DFT results

1. gamma-TiH [P42/mmc]: the RPA on a reaction (on r2SCAN's orbitals) ΔE_RPA for H2 evolution 1.42 eV per molecule
2. KAlH4 [Pnma]: the RPA on a reaction (on r2SCAN's orbitals) ΔE_RPA for H2 evolution 0.70 eV per molecule
3. SrCaH4 [Pnma]: the RPA on a reaction (on r2SCAN's orbitals) ΔE_RPA for H2 evolution 1.90 eV per molecule
4. BaPtH6 [R-3m], reaction: release_H2: the RPA on a reaction (on r2SCAN's orbitals) ΔE_RPA for H2 evolution -0.41 eV per molecule
5. H6LaNaRu [F-43m, No. 216]: the RPA on a reaction (on r2SCAN's orbitals) ΔE_RPA for H2 evolution 1.26 eV per molecule